Calculated properties

At the SevenNet-0 (machine-learned potential) level, NiZnTi<sub>2</sub>O<sub>6</sub> [R3] (-1% uniaxial strain along [1-100]) shows a V/N of 10 A^3/atom. At the revPBE level, LaScHf<sub>2</sub>O<sub>7</sub> [Immm] (C2 order with 67% unlike pairs) (remark: doubtful: the cells may differ in a second way, such as a distortion that only some of them made, so their differences needn't come from the stated change) shows an average electron effective mass of 4.39 m_e. At the PBE+D3(BJ) level, Hf<sub>2</sub>SnPtS<sub>8</sub> [P2/m] (-2.4% uniaxial strain along [100], other dimensions held) shows an average nearest-neighbor distance of 2.465 Å, a shortest Hf nearest-neighbour distance of 2.507 Å and a distance from Hf to its farthest first-shell neighbor of 2.539 Å. At the PBE level, NiPdRh<sub>4</sub>S<sub>8</sub> [F-43m] (+2.4% biaxial strain in the (001) plane, other dimensions held) shows a calculated VBM–CBM gap of 0.0 eV. At the PBEsol level, Ti<sub>2</sub>Pt<sub>2</sub>GeSi [P-4m2] (+0.75% biaxial strain in the (001) plane) (remark: without LO-TO splitting) shows a highest Γ-point phonon frequency of 342 1/cm. According to PBE, SnPbTi<sub>2</sub>O<sub>6</sub> [P4mm] (remark: doubtful) has an average electron effective mass of 1.08 m_e. According to r2SCAN, VCuCl2F [C2/m] has a V/N of 18 A^3/atom. At the PBEsol level, an isolated sheet of GeSe shows a harmonic mean of the directional hole effective masses of 0.111 m_e and an average two-dimensional elastic modulus E<sub>2D</sub> of 47.38 N/m. According to r2SCAN, RbLaV2O7 [P4/mmm] has a largest local magnetic moment (spin contribution) of 0.000 μ_B. According to rSCAN, ordered Zr<sub>0.5</sub>Ti<sub>0.5</sub>Ge [Pmmn] has a calculated VBM–CBM gap of 0.0 eV. According to r2SCAN+D3(BJ), SbGaSe<sub>2</sub>Te [C2/m] (+2% biaxial strain in the (100) plane) (remark: doubtful) has a strain energy of 5.350 meV/atom. According to PBE+D3(BJ), LuNbSe<sub>4</sub> [P-6m2] (+0.5% biaxial strain in the (0001) plane) has a V/N of 23 A^3/atom.